Compound, System, Functional, net IAO charge on the outer-sphere waters [e]
[Hf(H2NSO3)(OH)3(H2O)2](aq), "octahedral, singlet, ligand bound by 1 sulfuryl O; ligand, in any protonation state: sulfamate", ωB97M-V/SMD//B3LYP-D4 with 12 explicit outer waters, -0.02
aqueous species Sb(HO2)(OH)5⁻, "octahedral, singlet, ligand bound by 1 O, protonated at O; ligand, in any protonation state: peroxide", ωB97M-V/SMD//B3LYP-D4 with 12 explicit outer waters, -0.20
aqueous species In(C2H5O7P2)(OH)(H2O)3⁻, "octahedral, singlet, ligand bound by 2 phosphoryl O, protonated at alcohol O and phosphoryl O; ligand, in any protonation state: 1-hydroxyethane-1,1-diphosphonate", ωB97M-V/SMD//B3LYP-D4 with 12 explicit outer waters, -0.12
[Cr(C2H8N2)(H2O)4]3+ (solvent: water), "octahedral, quartet, ligand bound by 2 amine N; ligand, in any protonation state: ethylenediamine", ωB97M-V/SMD//B3LYP-D4 with 12 explicit outer waters, 0.75